Simulation summary

| Crystal | Symmetry | Functional | Remark | Result |
|---|---|---|---|---|
| Ta2NbWSe6 | R3 | r2SCAN meta-GGA | doubtful: it relaxed to a cell whose proportions differ from the given one's by over 8% | frequency of the lowest Γ-point optical mode (negative values denote imaginary frequencies) 29.51 1/cm |
| LaAlTa2O8 | P2/m | MACE-MPA-0 (machine-learned potential) | - | heat of formation -3.10 eV/atom |
| SnGe4C | I-4m2 | PET-OMat-S (machine-learned potential) | doubtful: the cell is unstable against strain in DFT | stiffness matrix element C44 38.22 GPa; νH 0.295; theoretical Vickers hardness (Hv, empirical model) 4.789 GPa; speed of sound (longitudinal, polycrystalline) 4.458 km/s; isotropic aggregate VS 2.404 km/s; Debye temperature from elastic wave velocities 288.5 K |
| PdAu | R-3m | r2SCAN meta-GGA | - | cell parameter a 2.849 angstrom; c-axis length 13.83 angstrom; D_calc 15.55 g/cm3; mean nearest-neighbor separation 2.831 angstrom; average distance from Au to its 12 nearest neighbors 2.840 angstrom |